First-principles data

the scandium indium silicide Sc5InSi2 (I4/mcm) was studied in DFT-r2SCAN, where its modulus of rigidity equals 53.7 GPa, its modulus of elasticity in tension equals 131 GPa, its Poisson ratio equals 0.22, its density equals 3.90 g/cm^3, its bulk modulus (K) equals 78.6 GPa and its universal anisotropy equals 0.32.

the Sr-Pd-Sn compound SrPdSn (P-62m) was studied in DFT-r2SCAN, where its CIELAB lightness equals 77, its a* value equals -2, its CIELAB b* (+ yellow, − blue) equals 9 and its colour coordinate C* (CIELAB) equals 9.

the calcium palladium germanide Ca2Pd2Ge3 (Cmcm) was studied in DFT-r2SCAN, where its free-carrier plasma energy without interband screening equals 3.05 eV, its smallest principal value of unscreened ħω_p equals 2.23 eV, its lowest plasmon energy equals 13.83 eV, its solar absorptance of an opaque sample equals 52 %, its visible transmittance T_vis at a film thickness of 10 nm equals 31 % and its spectral width of the hyperbolic regime equals 0.00 eV.

Within DFT-r2SCAN, CaAuSi2 (P21/m) is found to have a N(E_F) with SOC of 0.22 per eV per atom.

the indium zirconium sulfide In2ZrS3 (P21/m) was studied in r2SCAN+rVV10 shifted to the HSE06 gap, where its refractive index extrapolated to infinite wavelength equals 3.62, its ion-clamped dielectric constant equals 13.1, its RI at 589 nm equals 3.88, its optical anisotropy Δn in the long-wavelength limit equals 0.298, its optical birefringence at 589 nm equals 0.536 and its threshold energy for direct absorption of 1 per micrometer equals 0.55 eV.

CmRuCu (Imma) was studied in DFT-r2SCAN, where its ρλ product along the least favorable axis equals 24.6 ×10⁻¹⁶ Ω m².

the Mg-Pt-Ga compound Mg2Pt2Ga3 (C2/m) was studied in DFT-r2SCAN, where its single-crystal elastic constant C46 equals -0.8 GPa.

the Pu-Ni-Ga compound PuNiGa (P-62m) was studied in DFT-r2SCAN, where its heat of formation equals -0.51 eV per atom.

Within r2SCAN+rVV10, Cs2CeAg2Se4 (C2/m) is found to have an electron effective mass along the b axis of 8.8 m0.

Within DFT-r2SCAN, Li2HgHF6 (C2/m) is found to have an absolute value of eQV_zz/h at the hydrogen nucleus of 0.048 MHz and a maximum hydrogen nuclear quadrupole resonance (NQR) frequency of 0.039 MHz.

the magnesium cadmium plutonium oxide Mg2CdPuO6 (R3) was studied in r2SCAN+U, where its ⟨q_Bader⟩(Mg) equals 1.76 e, its ⟨q_Bader⟩(Cd) equals 1.35 e, its ⟨q_Bader⟩(Pu) equals 2.65 e and its ⟨q_Bader⟩(O) equals -1.25 e.

the Ti-V-Mo-Co compound TiVMoCo (P4mm) was studied in DFT-r2SCAN, where its ρλ product along the least favorable axis equals 29.1 ×10⁻¹⁶ Ω m².

Within DFT-r2SCAN, the Sc-Mn-Ni compound Sc2Mn3Ni (P63/mmc) is found to have a plasma frequency ω_p of 2.47 eV, a r.m.s. Fermi speed of 2.12 ×10⁵ m/s, a bulk resistivity × electron mean free path of 18.4 ×10⁻¹⁶ Ω m², a lowest plasma frequency ω_p of 2.41 eV, a largest principal plasma frequency of 2.59 eV and a resistivity × MFP along the best axis of 16.4 ×10⁻¹⁶ Ω m².

the Nb-In compound Nb13In3 (Amm2) was studied in DFT-r2SCAN, where its modulus of rigidity equals 42.0 GPa, its modulus of elasticity in tension equals 116 GPa, its Poisson ratio equals 0.38, its density equals 8.62 g/cm^3, its bulk modulus (K) equals 156 GPa and its universal anisotropy equals 0.06.

Within DFT-r2SCAN, the calcium lead magnesium oxide CaPbMgO4 (Imma) is found to have a calculated band gap of 1.80 eV.

NaAsF4 (P21/c) was studied in DFT-HSE06, where its calculated band gap equals 6.67 eV.

the zinc beryllium telluride ZnBeTe2 (Pmn21) was studied in r2SCAN+rVV10 shifted to the HSE06 gap, where its refractive index extrapolated to infinite wavelength equals 2.68, its ion-clamped dielectric constant equals 7.17, its RI at 589 nm equals 2.87, its optical anisotropy Δn in the long-wavelength limit equals 0.033, its optical birefringence at 589 nm equals 0.043 and its threshold energy for direct absorption of 1 per micrometer equals 3.35 eV.

C28H26CuN4O10 (P-1) was studied in r2SCAN+rVV10, where its number of 2p electrons per carbon atom in filled states equals 2.5, its normalized first moment of the occupied C 2p projected density of states about the VBM equals -5.39 eV, its number of 2p electrons per oxygen atom in filled states equals 4.7 and its normalized first moment of the occupied O 2p projected density of states about the VBM equals -3.77 eV.

Within DFT-r2SCAN, the rubidium neodymium tungsten oxide RbNdW2O8 (C2/c) is found to have a single-crystal elastic constant C44 of 55.2 GPa, a single-crystal elastic constant C55 of 48.4 GPa, a single-crystal elastic constant C66 of 54.5 GPa, a single-crystal elastic constant C15 of 2.3 GPa, a single-crystal elastic constant C25 of 12.8 GPa and a single-crystal elastic constant C35 of 24.3 GPa.

ZnMnSe2O8 (I-4m2) was studied in r2SCAN+U shifted to the HSE06 gap, where its refractive index extrapolated to infinite wavelength equals 1.88, its ion-clamped dielectric constant equals 3.52, its RI at 589 nm equals 1.91, its optical anisotropy Δn in the long-wavelength limit equals 0.110, its optical birefringence at 589 nm equals 0.114 and its Abbe number equals 37.

the potassium indium oxide KInO (C2/m) was studied in r2SCAN+rVV10 shifted to the HSE06 gap, where its refractive index extrapolated to infinite wavelength equals 2.37, its ion-clamped dielectric constant equals 5.61, its RI at 589 nm equals 2.99, its optical anisotropy Δn in the long-wavelength limit equals 0.324, its optical birefringence at 589 nm equals 0.885 and its threshold energy for direct absorption of 1 per micrometer equals 1.98 eV.

Within r2SCAN+rVV10, europium-151 Mössbauer spectra of Eu2SiSe4 (P21/m) is found to have an average Mössbauer isomer shift (IS) referenced to EuF3 of -13.3 mm/s.

Within DFT-r2SCAN, the Co-Ni-Pd-Pt compound CoNiPdPt (I-4m2) is found to have a N(E_F) with SOC of 0.82 per eV per atom.

the scandium iridium boride Sc3Ir7B2 (Cmmm) was studied in DFT-r2SCAN, where its imaginary part of the interband dielectric function at 0.5 eV equals 32, its imaginary part of the interband dielectric function at 0.75 eV equals 26, its imaginary part of the interband dielectric function at 1 eV equals 29, its imaginary part of the interband dielectric function at 1.25 eV equals 26, its imaginary part of the interband dielectric function at 1.5 eV equals 28 and its imaginary part of the interband dielectric function at 2 eV equals 22.

RbKTe (F-43m) was studied in r2SCAN+rVV10, where its density-of-states mass of conduction electrons equals 0.31 m0, its conduction-band effective DOS at 300 K equals 4.4e+18 cm⁻³, its energy of the next conduction band above the lowest one equals 2.60 eV, its hole mass equals 16 m0, its valence band DOS mass equals 32 m0 and its effective density of states in the valence band at 300 K equals 4.6e+21 cm⁻³.

Within DFT-HSE06, Pb2HF10P (P-1) is found to have a calculated E_g^dir of 6.97 eV, a calculated E_gap with SO coupling of 6.30 eV and a calculated direct band gap with SOC of 6.47 eV.

Ba2NpF8 (C2/m) was studied in r2SCAN+U, where its magnetic moment per atom equals 0.27 μ_B/atom.

Within DFT-r2SCAN, the niobium vanadium germanide Nb4VGe3 (I4/mcm) is found to have an average Bader volume of Nb of 15.4 Å^3, an average Bader volume of V of 11.7 Å^3 and an average Bader volume of Ge of 18.3 Å^3.

Eu3B2O6 (C2/c) was studied in DFT-r2SCAN, where its average Bader volume of Eu equals 18.4 Å^3, its average Bader volume of B equals 1.6 Å^3 and its average Bader volume of O equals 14.9 Å^3.

the cesium zinc hydride Cs4ZnH6 (Cm) was studied in r2SCAN+rVV10, where its electron band mass equals 1.30 m0.

the palladium zinc boride Pd3ZnB (Cmmm) was studied in DFT-r2SCAN, where its electronic DOS at the Fermi energy equals 0.29 per eV per atom.

RaGd2PdO5 (P4/mbm) was studied in DFT-r2SCAN, where its separation of the two highest valence bands in the VBM spin channel equals 0.00 eV.